Simulation summary

With vdW-DF2, we obtain for BaZnCO3F2 (P6_3/m) a theoretical band gap of 5.39 eV.

With revPBE, we obtain for InNaO (P4/mmm) an energy of formation of -0.92 eV per atom.

As measured, unstrained ZnTe (sphalerite, F-43m) has a band gap of 2.25 eV (at Γ). Calculations on ZnTe (F-43m) (-3% uniaxial strain along [110]) with PBE0 yield a theoretical smallest direct gap of 2.515 eV.

With PET-MAD-S 1.6 (machine-learned potential), we obtain for MgAl3B8 (Pmmm) (+3.6% biaxial strain in the (001) plane) (remark: without LO-TO splitting) a top optical phonon of 896 cm⁻¹.

With rev-vdW-DF2, we obtain for Ag2Ga2SeTe3 (Fmm2) (cell parameters taken from In2Ga2SeTe3) a theoretical band gap of 0.00 eV.

Calculations on Sn2Ga2Te5 (P-3m1) with rVV10 (remark: without LO-TO splitting) yield a top optical phonon of 150 cm⁻¹.

With DFT (PBEsol), we obtain for Mn5O8 (C2/m) ([010] axis strained uniaxially by -2.4%) (remark: doubtful: this method may have relaxed the cell to another structure than the given one) an energy relative to the unstrained cell of 5.095 meV/atom and a uniaxial stress, positive in tension of -6.654 GPa.

With rigid-ion Morse (force field), we obtain for rutile tin dioxide (P4_2/mnm) (+1.5% shear deformation between [100] and [001]) a lowest optical phonon at the zone centre (negative if imaginary) of 171.2 cm⁻¹.